* first intermediate in the aqueous oxidation of the Si-P bond of SiH2(OH)-PH2 (a cluster model of phosphorus-doped silicon) by H2O2, 3 further explicit waters, etchant at 1 mol/L, multistep oxidation; at this point: adduct: ωB97M-V/SMD//B3LYP-D4 leaving-phosphorus IAO charge -0.31 e